formula & case & method & remark & gallium-69 contact hyperfine constant [MHz] & Ga-69 dipolar hyperfine constant A$_{dip}$ (A∥ = A$_{iso}$ + 2A_dip) [MHz] \\
\hline
gallium nitride & $\mathrm{Va_{N}}$–$\mathrm{Va_{Ga}}$ center, charge +1, spin 1/2, about C1 symmetry, nucleus: Ga with 4 N at 1.92 to 1.95 Å, 1.92 Å from the atom with the most spin & DD-PBE0 on HSE06 geometries & the isotropic part lacks core polarization & -104 & 1.18 \\